When Nb incorporated on the Ti sublattice in Al5RuTi in P4/mmm (1 of 4 replaced) is calculated with DFT-r2SCAN, the density of states within about 0.4 eV of the Fermi level is 0.393 states/eV per atom. When Cd incorporated on the Li sublattice (site 3 of 3) in Li2NbO3 in C2/m (1 of 12 replaced) is calculated with DFT-PBEsol (remark: doubtful), the net spin moment of the cell is 0.498 μB and the largest spin moment on one atom is 0.038 μB. When Se substituting for N in Ba3NF3 in P21/m (1 in 4) is calculated with DFT-HSE06, the substitution energy is -1.93 eV. We ran PET-MAD-S 1.6 (machine-learned potential) on a neutral Ge antisite on the Hg site in F6GeHg in R-3 (32-atom cell, μ_i = μ_i(pure element)) and found that its formation energy is -1.19 eV. We ran DFT-r2SCAN on Al3Nb2Pt3 in Pmmn and found that its lattice constant a is 3.930 Å, its lattice constant b is 8.139 Å, its lattice constant c is 7.847 Å, its density is 11.27 g/cm³, its mean distance to the nearest neighbour is 2.666 Å and its mean distance from Nb to its 12 nearest neighbours is 2.814 Å. We ran DFT-PBEsol on the (110) face of Rh2V3 in I4/mmm (8.3 Å thick layer) and found that its density of states within about 0.2 eV of the Fermi level is 1.476 states/eV per atom. When In incorporated on the Mo sublattice in MoS3TaTe in P2/m (1 of 4 replaced) is calculated with vdW-DF (remark: doubtful: it includes the strain energy of another functional's geometry), the substitution energy is 2.88 eV. We ran DFT-r2SCAN on Ir incorporated on the Rh sublattice in PtRhV6 in Pm-3 (1 of 4 replaced) and found that its substitution energy is -0.79 eV.